Computed values

Substitutional Nb on the Si site in α-quartz silicon dioxide (Q = -1, S = 1, ~C2) was studied in DD-PBE0 on HSE06 geometries, where its net unpaired spin on all niobium atoms combined equals 1.58 electrons, its net unpaired spin on all oxygen atoms combined equals 0.40 electrons and its net unpaired spin on all silicon atoms combined equals 0.02 electrons.
Within rev-vdW-DF2//r2SCAN+rVV10, a neutral Sn atom on Si's site in chlorine-passivated silicon (110) surface (cell cross-section 1.25 nm² parallel to the surface) (remark: r2SCAN+rVV10 missed its lab check; includes the strain of a crowded layer) is found to have an E_seg (layer 6 → top layer), negative if favorable of 0.13 eV, a segregation energy from the sixth atomic layer to the second atomic layer, negative if favourable of -0.08 eV, a segregation energy from the 6th to the 3rd atomic layer, negative if favorable of -0.06 eV and a fourth-layer segregation energy, referenced to the sixth layer, negative if favourable of -0.04 eV.
Within PBEsol ΔSCF on r2SCAN geometries, a Mo atom (bonded to 2 O at 2.06 to 2.34 Å and 9 Mo at 2.58 to 3.23 Å; in the electrode's outer plane) in a stack of Mo(110)/a-Al2O3/Mo(110) (+6.2 O/nm²) (remark: atoms' shifts narrowly missed their lab check; one small model of the interface; the stack has a lower, rebuilt form) is found to have a Mo 3d5/2 CEBE (zero at E_F, scale calibrated to one measured line) of 228.18 eV, a Mo 3d core-level shift (CLS) with respect to the mean line inside the electrode of 0.05 eV, a molybdenum 3d binding energy shift excluding final-state screening, measured from the average line inside the electrode of 0.12 eV and a final-state (screening) contribution to the Mo 3d binding-energy shift, referenced to the electrode-interior average of -0.07 eV.
Within r²SCAN, substitutional Ga on the Al site complexed with substitutional C on the O site in α-aluminium oxide in R-3c (charge -1, C1 symmetry, local vibrational mode: the only one) (remark: its lab check passed, but had no case like this) is found to have a harmonic vibrational wavenumber of 979 1/cm and a harmonic frequency with ¹³C substituted for ¹²C at the defect C atom of 948 1/cm.
a 4-atom Co cluster on Cu(100) (lowest flat-lying form) was studied in r2SCAN+rVV10, where its minimum Co–Co distance within the cluster equals 2.39 Å, its shortest interatomic distance to Cu in the surface equals 2.40 Å, its Q_Bader of the cluster equals 0.38 e, its net spin magnetisation of the cluster by Hirshfeld partitioning equals 8.2 Bohr magnetons and its metal–support adhesion energy of the whole cluster, with the free cluster held in its adsorbed shape (positive if bound) equals 8.81 eV.
the (0001) surface of Co was studied in RPBE, where its workfunction equals 4.8 eV.
An O atom (bonded to 1 In and 2 Ga; 3.26 Å from the defect) at an O vacancy (charge +2; the missing O was bonded to 1 In, 1 Ga and 1 Zn; nearest metals Zn at 2.0 Å, In at 2.3 Å, Ga at 2.9 Å, Zn at 3.2 Å and Ga at 3.3 Å) in low-density amorphous structure of InGaZnO4 at 4.75 grams per cubic centimetre was studied in r²SCAN (remark: such values missed their lab check; a learned potential made the glass), where its ¹⁷O NMR quadrupolar coupling parameter C_Q equals 5.70 MHz and its electric field gradient asymmetry parameter equals 0.39.
gaseous Ti(OH) (name: hydroxotitanium) was studied in ωB97M-V without VV10//ωB97X-D3(BJ) (remark: not checked against measurements; a ground state's spin is unsure), where its mean static electronic polarizability ⟨α⟩ equals 14.9 Å^3.
Si diffusing interstitially in polar orthorhombic hafnium dioxide in Pca2_1 (path: the lowest for long-range travel along one line, charge 0) was studied in r²SCAN (remark: a rival form or path lies close; it may have changed its form; not checked against measurements), where its hopping barrier for (001) biaxial strain of +2% equals 1.137 eV.
Within harmonic transition-state theory on rev-vdW-DF2, the step in which adsorbed CH3C(CH)OH and adsorbed O react to give adsorbed CH3C(C)OH and adsorbed OH on Ru(0001) (remark: this method missed its lab check on barriers) is found to have a log10 of the forward rate constant in s⁻¹ at 200 °C, per site at unit coverages of 1.0, a log10 of the forward rate constant in s⁻¹ at 300 °C, per site at unit coverages of 3.3, a log10 of the forward rate constant in s⁻¹ at 400 °C, per site at unit coverages of 4.9 and a log10 of the reverse reaction rate per site in s⁻¹ at unit coverages and 300 °C of 4.4.
Within RPBE//rev-vdW-DF2, the reaction SiFI3* → SiI3* + F* on Si-terminated TaSi2(10-12) (remark: not checked against measurements) is found to have a surface reaction energy ΔE, each adsorbate in its own cell of -0.66 eV.
RhF on Si-terminated RhSi(011) (MnP prototype, axes b < a < c) was studied in rev-vdW-DF2 (remark: a bond is so stretched that an adsorbate may be little more than its pieces), where its shortest Rh–Si bond length between adsorbate and surface equals 2.20 Å, its shortest Rh(adsorbate)–Rh(surface) bond length equals 2.71 Å and its shortest F–Si bond length between adsorbate and surface equals 1.67 Å.
The Zr self-interstitial in monoclinic zirconium oxide in P2_1/c (charge +1, spin 1/2, about C1 symmetry, nucleus: Zr with 7 O at 2.06 to 2.33 Å and 1 Zr at 2.57 Å, 2.57 Å from the atom with the most spin) was studied in HSE (remark: hardly checked against measurements for such a metal; the orbital term is left out, and may be large; the isotropic part lacks core polarization), where its anisotropic component (A∥ − A_iso)/2 of the ⁹¹Zr hyperfine tensor equals 2.36 MHz.
Within PBEsol + Boltzmann transport, NbRh3 in P63/mmc (remark: the same calculation in r2SCAN missed its lab check) is found to have a ρ_a(673 K), phonon-limited of 25.3 μΩ cm, a c-axis phonon-limited resistivity at 673 K of 22.6 μΩ cm and a directionally averaged electron-phonon resistivity at 673 K of 24.3 μΩ cm.
P at the coincidence boundary between Mo (001) and TiN (001) (Γ = 1/0.79 atoms/nm², 8:9 interface supercell, twisted by 45°, TiN lattice strained -0.7% and -0.7%) was studied in r²SCAN (remark: this method missed its lab check; an idealized interface, with no sites tried inside the TiN), where its solute-induced change in the work of separation per solute atom in the Rice-Wang model, solute on the TiN side after fracture (negative = embrittling) equals 2.38 eV and its ΔW_sep/A, solute on the TiN fracture surface equals 0.48 J/m2.
Within r2SCAN-D4/SMD//B3LYP-D4 with no outer waters, the aqueous conversion of [MoO2(C3H3O4)2(H2O)] (distorted octahedral, singlet, ligand bound by 3 carboxyl O, protonated at carboxyl O ×2) to [MoO2(C3H3O4)(C3H4O4)(OH)] (octahedral, singlet, ligand bound by 3 carboxyl O, protonated at carboxyl O ×3) (balanced by liquid water; ligand, in any protonation state: malonate) (remark: not checked against measurements) is found to have a standard Gibbs free energy change at 25 °C of -4.5 kJ/mol.